clean Ru(0001) vs. a-Si$_3$N$_4$ bearing 4.3 NH$_2$/nm² and 4.3 NH/nm², initial uptake of bis(ethylcyclopentadienyl)ruthenium after the inhibitor diethyl disulfide (100 Pa; a full layer wherever it stays), precursor supplied at 10 Pa | transition-state theory on r2SCAN+rVV10 (no better than guessing on published processes) (remark: this method missed its lab check on sticking probabilities; first steps on ideal surfaces, not a film's selectivity; one patch of a glass that a learned potential made; the slab has a lower form; this approach missed its lab check on selectivity; uptake on Ru(0001) is rough; uptake on Si3N4 is rough) | base-10 logarithm of the uptake rate on Ru(0001) relative to Si$_3$N$_4$ at 150 °C 17.1 | base-10 logarithm of the uptake rate on Ru(0001) relative to Si$_3$N$_4$ at 250 °C 13.8 | base-10 logarithm of the uptake rate on Ru(0001) relative to Si$_3$N$_4$ at 350 °C 11.6